DFT results

formula	method	remark	log10 kf(200 °C) in s⁻¹	log10 kf(300 °C) in s⁻¹	log10 kf(400 °C) in s⁻¹	common logarithm of the rate constant of the back reaction in s⁻¹ per site, at 300 °C and unit coverages	log10 of the reactive sticking coefficient at 300 °C
HCHO* → HCO* + H* on the Al-terminated RuAl(100) surface	harmonic transition-state theory on optB88-vdW//rev-vdW-DF2	the same calculation in rev-vdW-DF2 missed its lab check on barriers	5.1	6.4	7.4	10.2	0.0